[HSE06 on r2SCAN geometries] amorphous multicomponent oxide with In, Ga and Zn cations in a mole ratio of 2:3:1, O atom (bonded to 1 In and 2 Ga; 3.73 Å from the defect) at interstitial H (charge +1; as a hydroxyl; nearest metals Ga at 2.4 Å, Ga at 2.5 Å, Ga at 2.9 Å, Ga at 2.9 Å and In at 3.4 Å) (remark: such values missed their lab check; a learned potential made the glass): quadrupole coupling C_Q of ¹⁷O = 5.92 MHz
[LAK on r2SCAN geometries] amorphous In-Zn mixed oxide with a molar In-to-Zn ratio of 5:1, O atom (bonded to 4 In; 1.79 Å from the defect) at an O vacancy (charge +2; the missing O was bonded to 3 In; nearest metals In at 2.1 Å, In at 2.1 Å, In at 2.7 Å, Zn at 3.0 Å and In at 3.8 Å) (remark: such values missed their lab check; a learned potential made the glass): quadrupole coupling C_Q of ¹⁷O = 3.67 MHz
[r2SCAN] amorphous multicomponent oxide with In, Ga and Zn cations in a mole ratio of 1:1:2, O atom (neighbours Ga at 1.81 Å (which has 4 O), Ga at 1.99 Å (4 O), In at 2.13 Å (4 O); 2.36 Å from the defect) at an O vacancy with one H 2.2 Å away (charge -1; as H on metal; the missing O was bonded to 2 Ga and 1 Zn; the metals nearest to the vacant site are Ga at 1.6 Å, Zn at 1.7 Å, Ga at 2.7 Å, Zn at 3.1 Å and Zn at 3.2 Å) (remark: such values missed their lab check; a learned potential made the glass; metals trap two of the electrons, and in HSE06 such forms are almost never as stable as charge +1; includes a lasting rearrangement of the glass): quadrupole coupling C_Q of ¹⁷O = 4.72 MHz, field-gradient asymmetry η = 0.38
[r2SCAN] amorphous In-Zn mixed oxide with a molar In-to-Zn ratio of 1:1, O atom (bonded to 4 In; 2.80 Å from the defect) at an O vacancy holding two H (charge +2; as one H on metal and a hydroxyl; the missing O was bonded to 2 In and 2 Zn; nearest metals Zn at 1.9 Å, In at 2.1 Å, Zn at 2.6 Å, In at 3.0 Å and In at 3.6 Å) (remark: such values missed their lab check; a learned potential made the glass): quadrupole coupling C_Q of ¹⁷O = 1.70 MHz, field-gradient asymmetry η = 0.23
[HSE06 on r2SCAN geometries] amorphous multicomponent oxide with In, Ga and Zn cations in a mole ratio of 1:3:6, O atom (bonded to 1 In and 2 Ga at 1.82 to 2.12 Å), no defects, quench #6 (remark: such values missed their lab check; a learned potential made the glass): quadrupole coupling C_Q of ¹⁷O = 5.08 MHz
[r2SCAN] amorphous multicomponent oxide with In, Ga and Zn cations in a mole ratio of 1:1:4, O atom (bonded to 4 Zn at 1.92 to 1.99 Å), no defects, quench #6 (remark: such values missed their lab check; a learned potential made the glass): quadrupole coupling C_Q of ¹⁷O = 1.72 MHz, field-gradient asymmetry η = 0.76
[HSE06 on r2SCAN geometries] amorphous In-Zn mixed oxide with a molar In-to-Zn ratio of 1:2, O atom (bonded to 1 In and 3 Zn; 3.02 Å from the defect) at an O vacancy holding one H (charge -1; as H on metal; the missing O was bonded to 4 Zn; nearest metals Zn at 1.8 Å, Zn at 1.8 Å, Zn at 2.0 Å, Zn at 2.1 Å and Zn at 2.9 Å) (remark: such values missed their lab check; a learned potential made the glass; it may ionize in a larger cell; metals trap two of the electrons, and in HSE06 such forms are almost never as stable as charge +1): quadrupole coupling C_Q of ¹⁷O = 1.33 MHz
[LAK on r2SCAN geometries] amorphous In-Zn oxide (In:Zn = 1:5), O atom (bonded to 4 Zn; 2.88 Å from the defect) at an O vacancy with one H 2.3 Å away (charge -1; as H on metal; the missing O was bonded to 1 In and 4 Zn; the metals nearest to the vacant site are Zn at 1.5 Å, Zn at 1.7 Å, Zn at 2.0 Å, Zn at 2.4 Å and In at 2.4 Å) (remark: such values missed their lab check; a learned potential made the glass; it may ionize in a larger cell; metals trap two of the electrons, and in HSE06 such forms are almost never as stable as charge +1): quadrupole coupling C_Q of ¹⁷O = 2.24 MHz